Simulation summary

crystal & symmetry & case & functional & remark & defect formation energy [eV] \\
\hline
Hf1 Pt1 Se2 Te2 & P3m1, trigonal & neutral interstitial tellurium, 24-atom cell, from the pure elements & r²SCAN+D3(BJ) & - & 2.80 \\
wurtzite HgS & - & neutral mercury on the sulfur site, 36-atom cell, S-rich & PET-OMAD-S (machine-learned potential) & - & 1.81 \\
As1 In5 P2 Sb2 & P1, triclinic & neutral antimony vacancy (site 1 of 2), 30-atom cell, from the pure elements & DFT (r2SCAN) & - & 2.38 \\
ordered Sn$_{0.1}$Si$_{0.4}$Ge$_{0.5}$ & Imm2, orthorhombic & neutral silicon on the germanium site (site 2 of 5), 30-atom cell, from the pure elements & PET-OMAD-S (machine-learned potential) & - & 0.03 \\
PtNi3Si4 & Pm & neutral Si-on-Ni antisite (site 3 of 3), 32-atom cell, from the pure elements & DFT (PBEsol) & - & 2.83 \\
As1 Be1 Li1 & P4/nmm, tetragonal & neutral arsenic vacancy, 48-atom cell, from the pure elements & DFT (LDA) & doubtful: it includes the strain energy of another functional's geometry & 3.59 \\
Ge7 Pb1 & P3m1, trigonal & neutral lead vacancy, 32-atom cell, Pb-rich & PET-OMAD-S (machine-learned potential) & - & 0.33 \\
CaCdO2 & P4/mmm & neutral O vacancy (next to 4 Ca and 2 Cd), 32-atom cell, from the pure elements & DFT (LDA) & doubtful: it includes the strain energy of another functional's geometry & 4.97 \\
C3 Ge2 Pb1 & P3m1, trigonal & neutral interstitial copper atom, 24-atom cell, from the pure elements & TPSS & doubtful: it includes the strain energy of another functional's geometry & 3.44 \\
Cd1 S2 Se2 Zn3 & P3m1, trigonal & neutral cadmium vacancy, 32-atom cell, from the pure elements & DFT (PBEsol) & doubtful & 2.28 \\
As2 Ca1 Cd2 & P-3m1, trigonal & neutral cadmium on the arsenic site, 30-atom cell, from the pure elements & PET-OMat-S (machine-learned potential) & - & 2.31 \\
Ta2W2Ge3Si5 & Pm & neutral Ge-on-Si antisite (site 4 of 5), 24-atom cell, from the pure elements & DFT (PBEsol) & - & 0.45 \\
hexagonal WSi$_2$ & P6$_2$22, hexagonal & neutral interstitial hydrogen atom, 27-atom cell, W-rich & SevenNet-l3i5+D3(BJ) (machine-learned potential) & - & 1.42 \\
Sc2InAl2N5 & Cm & neutral N vacancy (next to 2 Al, 2 In and 2 Sc), 30-atom cell, from the pure elements & SevenNet-l3i5 (machine-learned potential) & - & 2.29 \\
Ag1 F2 H1 & R-3m, rhombohedral & neutral silver vacancy, 52-atom cell, from the pure elements & DFT (r2SCAN) & doubtful: it includes the strain energy of another functional's geometry & 0.92 \\
ZrO2 & Pca21 & neutral O vacancy (3-fold site), 24-atom cell, O-rich & r²SCAN+rVV10 & doubtful: it includes the strain energy of another functional's geometry & 6.69 \\
BeSO4 & I-4 & neutral Be vacancy, 30-atom cell, from the pure elements & DFT (PBEsol) & doubtful: it includes the strain energy of another functional's geometry & 8.72 \\
N3 Nb1 Ta1 Ti1 & Pmm2, orthorhombic & neutral tantalum on the titanium site, 24-atom cell, from the pure elements & revPBE & doubtful: it includes the strain energy of another functional's geometry & 0.62 \\
Mo4 S3 Se3 Te2 & Pm, monoclinic & neutral selenium vacancy (site 2 of 3), 24-atom cell, from the pure elements & MACE-MPA-0+D3(BJ) (machine-learned potential) & - & 3.00 \\
As2 O9 Si3 & P6$_3$/m, hexagonal & neutral oxygen vacancy (next to 1 As and 1 Si), 28-atom cell, from the pure elements & DFT (LDA) & doubtful: it includes the strain energy of another functional's geometry & 4.42 \\
Ge1 N4 Si2 & Pm, monoclinic & neutral germanium vacancy (site 2 of 2), 28-atom cell, from the pure elements & DFT (PBEsol) & - & 9.36 \\
ordered Ge$_{0.25}$Si$_{0.75}$O$_2$ & Cmmm, orthorhombic & neutral interstitial lithium atom, 24-atom cell, from the pure elements & DFT (PBEsol) & - & 2.47 \\
Al6 As7 Ga1 & Cm, monoclinic & neutral arsenic vacancy (site 6 of 7), 42-atom cell, from the pure elements & PBE+D4 & doubtful: it includes the strain energy of another functional's geometry & 4.29 \\
ordered Ga$_{0.25}$Sc$_{0.75}$N & P-43m, cubic & neutral scandium vacancy, 32-atom cell, from the pure elements & DFT (PBE) & doubtful: it includes the strain energy of another functional's geometry & 9.16 \\
As1 B1 Ga1 Sb1 & R3m, rhombohedral & neutral arsenic vacancy, 28-atom cell, from the pure elements & MACE-MPA-0 (machine-learned potential) & - & 1.66 \\
ordered Ga$_{0.2}$Al$_{0.8}$P & Cm, monoclinic & neutral phosphorus on the aluminum site (site 2 of 4), 30-atom cell, from the pure elements & DFT (PBE) & - & 3.05 \\
B1 O4 Sb1 & I-4, tetragonal & neutral antimony vacancy, 24-atom cell, from the pure elements & r²SCAN+D4 & doubtful: it includes the strain energy of another functional's geometry & 10.97 \\
Ca1 P2 Pd2 & I4/mmm, tetragonal & neutral palladium vacancy, 25-atom cell, from the pure elements & DFT (r2SCAN) & - & 0.82 \\
S1 Se1 Te2 W2 & P3m1, trigonal & neutral tungsten vacancy (next to 3 S and 3 Se), 24-atom cell, from the pure elements & r²SCAN+rVV10 & - & 4.96 \\
In2 O3 & R3m, rhombohedral & neutral oxygen vacancy (site 2 of 3), 35-atom cell, O-rich & SCAN & doubtful: it includes the strain energy of another functional's geometry & 3.57 \\
Nb1 O6 Sr2 Ti1 & P4/mmm, tetragonal & neutral oxygen vacancy (next to 1 Nb and 1 Ti), 30-atom cell, from the pure elements & DFT (PBE) & doubtful: it includes the strain energy of another functional's geometry & 6.10 \\
dolomite CaMgC$_2$O$_6$ & - & neutral carbon vacancy, 40-atom cell, from the pure elements & DFT (PBEsol) & - & 10.02 \\